We ran PBEsol on MnB2GeO6 (space group R-3, rhombohedral) (↑↓↑↓ spin stacking of (0001) planes) and found that its maximum spin magnetic moment on a single atom is 4.357 μ_B and its total energy relative to the ferromagnetically initialized calculation is -3.34 meV per Mn atom.
When tantalum niobium tungsten selenide (TaNb2WSe8) (space group P-6m2, hexagonal) is calculated with rev-vdW-DF2, the formation enthalpy is -0.77 eV atom⁻¹.
We ran PBEsol on BaSe2Te (space group P-421m) and found that its V/N is 28.0 Å3/atom.
We ran WC on ordered SrSn0.5Ge0.5P2 (space group I-4, tetragonal) and found that its direction-averaged hole mass mh (harmonic mean) is 0.291 m_0.
We ran rSCAN on titanium iridium germanide (TiIr2Ge) (space group Fm-3m, cubic) (at the lattice parameters of FeIr2Ge) and found that its average DOS within approximately ±0.2 eV of the Fermi level is 1.525 states/eV per atom and its mean magnitude of the group velocity on the Fermi surface is 2.035 10⁵ m/s.
When Eu2SiN2O2 (space group P-3m1, trigonal) is calculated with PBEsol, the formation enthalpy is -1.62 eV atom⁻¹.
When Ni5Au intermetallic (space group P4/mmm, tetragonal) is calculated with PBEsol, the lowest optical phonon frequency at Γ (imaginary shown as negative) is 78.38 cm⁻¹.
When PdSBr (space group C2/m, monoclinic) (biaxially strained by +3% in the (001) plane) is calculated with GW (G0W0@PBE), the calculated lowest direct bandgap is 1.813 eV.
When CuCo5 intermetallic (space group Cmmm, orthorhombic) is calculated with HISS, the V/N is 12.2 Å3/atom.
When Sc5HfAg4 intermetallic (space group P4/mmm, tetragonal) is calculated with r2SCAN, the formation enthalpy is -0.21 eV atom⁻¹.
We ran PBEsol on TaCo5Zn4 (space group P4/mmm) (on the lattice of TaPd5Zn4) and found that its polycrystalline shear wave velocity is 1.637 km s⁻¹ and its Debye temperature derived from elastic moduli is 225.5 K.
We ran r²SCAN+SOC on MgAu2Ga intermetallic (space group Fm-3m, cubic) and found that its average DOS within approximately ±0.2 eV of the Fermi level is 0.268 states/eV per atom.
When Ta6ZrRu intermetallic (space group I4/mmm, tetragonal) is calculated with PBEsol, the average DOS within approximately ±0.2 eV of the Fermi level is 0.948 states/eV per atom.
We ran PBEsol on Mg2Y6N (space group Fm-3m) and found that its Poisson's ratio from the Hill-averaged bulk and shear moduli is 0.241, its polycrystalline longitudinal elastic wave velocity vl is 4.772 km s⁻¹, its polycrystalline shear wave velocity is 2.787 km s⁻¹ and its Debye temperature derived from elastic moduli is 311.4 K.
When hafnium vanadium cobalt silicide (HfVCoSi2) (space group I-4m2, tetragonal) (at the lattice parameters of HfZrCoSi2) is calculated with PBEsol, the total magnetic moment per atom is 0.55 μ_B/atom.
When Mg3TeSe2 (space group Immm, orthorhombic) (biaxially strained by +1% in the (010) plane) is calculated with OFR2, the V/N is 22.1 Å3/atom.
We ran HSE06 on calcium orthosilicate (space group I4/mmm, tetragonal) (under an applied pressure of 16 GPa) and found that its elastic constant C33 is 437.1 GPa, its elastic constant C44 is 117.0 GPa, its Poisson's ratio from the Hill-averaged bulk and shear moduli is 0.263, its polycrystalline longitudinal elastic wave velocity vl is 10.00 km s⁻¹, its polycrystalline shear wave velocity is 5.675 km s⁻¹ and its Debye temperature derived from elastic moduli is 877.8 K.
When manganese molybdenum arsenide (MnMoAs2) (space group Pmn2_1, orthorhombic) (parallel (FM) spin order) is calculated with N12, the maximum spin magnetic moment on a single atom is 2.520 μ_B.
We ran PBEsol on BaYCu2Ga2 (space group P-3m1) and found that its formation enthalpy is -0.40 eV atom⁻¹.
When ReMo3S7Se (space group P3m1, trigonal) is calculated with rVV10, the V/N is 18.9 Å3/atom.
We ran HSE06 on BaSrZrMnO6 (space group F-43m, cubic) (two-up, one-down spin sequence) and found that its total magnetic moment per atom is 0.10 μ_B/atom.
When lanthanum bismuth copper oxide (LaBiCu2O4) (space group P-3m1, trigonal) (at the lattice parameters of LaYCu2O4) is calculated with DSH, the calculated lowest direct bandgap is 4.113 eV.
When BiAs3Se6 (space group P2_1/m, monoclinic) (biaxially strained by +1.5% in the (001) plane) is calculated with HSE06, the a is 11.91 Å, the b is 3.887 Å, the lattice parameter c is 12.43 Å, the ρ_calc is 5.576 g/cm^3, the average nearest-neighbour interatomic distance is 2.520 Å and the shortest Bi nearest-neighbour distance is 2.755 Å.
When BaAgPS4 (space group I-4, tetragonal) is calculated with SevenNet-0 (machine-learned potential) (remark: without LO-TO splitting), the ω_max(Γ) is 473 cm⁻¹.